Calculated properties

Task: estimate the PET-OMAD-S (machine-learned potential) result for scheelite-type NaO₄I [#88] (+1% isotropic strain within the (001) plane).
Answer: energy relative to the unstrained cell 0.446 meV/atom and mean in-plane stress, positive in tension 0.481 GPa

Task: estimate the SevenNet-l3i5 (machine-learned potential) result for triclinic ordered Sc₀.₂₅Ga₀.₂₅Al₀.₅N [#1].
Answer: energy of formation -1.22 eV/atom

Q: What does GFN1-xTB (tight binding) give for tetragonal NiIr₈ [#139] (+1.5% strain applied along the [100] axis)?
A: The energy relative to the unstrained cell is 2.368 meV/atom and the uniaxial stress, positive in tension is 2.973 GPa.

Q: What does PET-OMAD-S (machine-learned potential) give for orthorhombic Cd₂PbSTe₂ [#44] (+0.5% isotropic strain within the (001) plane)?
A: The energy relative to the unstrained cell is 0.149 meV/atom and the mean in-plane stress, positive in tension is 0.127 GPa.

Q: What does HSE06 hybrid DFT give for palmierite-type Nb₂Ba₃O₈ [#166] (at p = 1.5 GPa)?
A: The calculated band gap is 6.22 eV.

Q: What does vdW-DF3-opt1 give for SnPtS3Te [P3m1]?
A: The density of states within about 0.2 eV of the Fermi level is 0.259 states/eV per atom.

Task: estimate the DFT (PBEsol) result for CuHf [Pm-3m] (remark: doubtful).
Answer: volume 16.4 Å³/atom

Task: estimate the rev-vdW-DF2 result for orthorhombic AsTe [#63] (remark: doubtful: two programs disagree under rev-vdW-DF2).
Answer: energy of formation 0.14 eV/atom

Task: estimate the AM05 result for Rb2CdZnF6 [Fm-3m].
Answer: volume 15.7 Å³/atom

Task: estimate the r2SCAN meta-GGA result for trigonal ZrVCrN₃ [#156] (-0.75% isotropic strain within the (0001) plane) (remark: doubtful).
Answer: orbital moment of the most magnetic element -0.020 μB, energy relative to the unstrained cell 1.741 meV/atom and mean in-plane stress, positive in tension -3.784 GPa

Task: estimate the HSE06 hybrid DFT result for Mn2C [Pnnm] (spins up-up-down-down).
Answer: density of states within about 0.4 eV of the Fermi level 0.340 states/eV per atom and largest spin moment on one atom 2.517 μB

Q: What does r2SCAN+SOC give for Ti6MoCu [Pmmm]?
A: The volume is 16.1 Å³/atom.

Q: What does HSE06+D3 give for orthorhombic NbGaF₈ [#65] (remark: doubtful: two programs disagree under rev-vdW-DF2)?
A: The calculated band gap is 5.57 eV.

Task: estimate the DFT (PBEsol) result for monoclinic Ga₃Al₂N₃As₂ [#5] (+3% isotropic strain within the (001) plane) (remark: doubtful).
Answer: hole mass (harmonic mean over directions) 0.699 m_e

Q: What does DFT (PBEsol) give for hexagonal CoIrNb [#194]?
A: The density of states within about 0.2 eV of the Fermi level is 0.762 states/eV per atom, the shear modulus (Hill average) is 126.4 GPa, the Young's modulus (Hill average) is 331.0 GPa, the elastic constant C11 is 480.3 GPa, the elastic constant C12 is 241.5 GPa and the elastic constant C13 is 156.3 GPa.

Q: What does DFT (PBEsol) give for delafossite AgInO2 [R-3m] (+2.4% shear strain between [11-20] and [0001])?
A: The energy relative to the unstrained cell is 0.282 meV/atom and the shear stress is 0.271 GPa.

Task: estimate the MACE-MPA-0 (machine-learned potential) result for trigonal lead(II) metavanadate [#162].
Answer: volume 13.3 Å³/atom

Q: What does SCAN give for orthorhombic Al₆Cr₆Mn [#71] (using the MnCr₆Ga₆ cell parameters)?
A: The density of states within about 0.4 eV of the Fermi level is 0.642 states/eV per atom and the largest spin moment on one atom is 3.823 μB.

Task: estimate the DFT (PBEsol) result for orthorhombic Co₃FeB₄ [#25].
Answer: net moment 0.07 μB/atom

Q: What does r2SCAN meta-GGA give for orthorhombic NiSrS₂O [#63]?
A: The energy of formation is -1.30 eV/atom.

Q: What does rVV10 give for triclinic C₁₄H₁₆N₂O₆ [#2] (at p = 4 GPa) (remark: doubtful)?
A: The hole mass (harmonic mean over directions) is 2.473 m_e.

Q: What does SCAN+rVV10 give for tetragonal PbRuBa₂S₆ [#123]?
A: The net moment is 0.31 μB/atom.

Q: What does r2SCAN meta-GGA give for orthorhombic SnMn₃N [#63] (remark: doubtful: it relaxed to a cell whose proportions differ from the given one's by over 8%)?
A: The energy of formation is -0.21 eV/atom.

Task: estimate the r2SCAN meta-GGA result for TaW4MoAs6 [P3m1] (-1.6% uniaxial strain along [0001]).
Answer: volume 17.7 Å³/atom

Task: estimate the DFT (PBEsol) result for triclinic Sn₂AgScSe₄ [#2] (P1̄ ordering).
Answer: energy relative to the P2/m order -22.32 meV/atom

Q: What does HSE06 hybrid DFT give for 4H-GeC [P63mc] (-4.5% uniaxial strain along [0001])?
A: The calculated smallest direct gap is 3.528 eV and the hole mass (harmonic mean over directions) is 0.383 m_e.

Task: estimate the r2SCAN meta-GGA result for Mo3Si5Ge [C2].
Answer: density 6.805 g/cm³, mean distance to the nearest neighbour 2.555 Å, lattice constant a 4.624 Å, lattice constant b 7.997 Å, lattice constant c 6.611 Å and β of the conventional cell 90.25 °

Task: estimate the WC result for rhombohedral Cu₃Mn₃Se₈ [#166] (parallel spin configuration).
Answer: net moment 0.63 μB/atom

Task: estimate the r2SCAN meta-GGA result for triclinic HgAg₂GeSOTe₂ [#1] (remark: doubtful: it relaxed to a cell whose proportions differ from the given one's by over 8%).
Answer: volume 24.4 Å³/atom

Task: estimate the rev-vdW-DF2 result for monoclinic SnTi₂Hf₂S₁₀ [#12] (+2.4% isotropic strain within the (100) plane).
Answer: calculated band gap 0.36 eV

Q: What does HSE06 hybrid DFT give for HfZr2Ag [P4/mmm]?
A: The density of states within about 0.2 eV of the Fermi level is 0.561 states/eV per atom and the mean Fermi velocity is 3.362 10⁵ m/s.

Task: estimate the MS1 result for tetragonal ZnPt₃Sr₂Ge₄ [#115].
Answer: density of states within about 0.2 eV of the Fermi level 0.404 states/eV per atom